{"compound": "cubic CaFe3Ti4O12", "space_group": "#204", "system": "gap: HSE06, wavelength: 589, thickness: 500", "method": "r²SCAN+U with independent particles and HSE06's gap", "spread of the absorption onset energy E_onset between polarisations [eV]": 0.00, "absorption coefficient at 589 nm [per μm]": 0.01, "maximum theoretical power conversion efficiency (PCE) of a solar absorber layer 500 nm thick [%]": 13.7, "independent-particle electronic dielectric constant": 5.90}